First-principles data

1. Au in Fm-3m, no. 225, nearest-neighbor W_Au–V_Au pair, in the lowest form on its migration path: RPBE local moment on the solute 1.3 μB, change in the total moment from the defect 2.2 μB
2. α-Al2O3(1-102) after hydroxylation, with 4.1 OH/nm² in terminal and 4.1 OH/nm² in bridging positions, surface O atom (bonded to 3 Al, and to Hf of the adsorbate; 1.3 Å below the adsorbate-free surface's top heavy atom) beside the adsorbed product of the step O-H* + HfCl4 → O-HfCl3* + HCl, coverage 0.82 per nm²: HSE06 ΔSCF on r2SCAN+rVV10 geometries (remark: its lab check passed, but had no case like this; the product may have lower forms) core-level O 1s binding energy (from the vacuum level of the adsorbate-free surface, calibrated to one measured line) 535.95 eV, core-level O 1s binding-energy shift (relative to the substrate's own line) 0.19 eV
3. an O vacancy with added NH near the interface of amorphous HfO2 on amorphous InGaZn4O7, 0.2 Å into the amorphous HfO2 from interface 1: HSE06 (remark: one site in one model; the glass itself may hold the carrier; the passivant doesn't stay bonded at the defect; includes a wider rearrangement of the stack; this method missed its lab check) transition level above valence band of amorphous InGaZn4O7 (+3/0) 1.96 eV
4. a-InGaZnO4, In atom (neighbours O at 2.03, 2.13, 2.17 and 2.22 Å; H at 1.78 Å; nearest metal Zn at 3.02 Å; 1.78 Å from the defect) at an O vacancy holding two H (charge +2; as one H on metal and a hydroxyl; the missing O was bonded to 3 In; nearest metals In at 2.0 Å, In at 2.1 Å, In at 2.3 Å, Zn at 3.1 Å and In at 3.2 Å): r2SCAN (remark: such values missed their lab check, which had only other elements; a learned potential made the glass) quadrupole coupling C_Q of ¹¹⁵In 414 MHz, field-gradient asymmetry η 0.82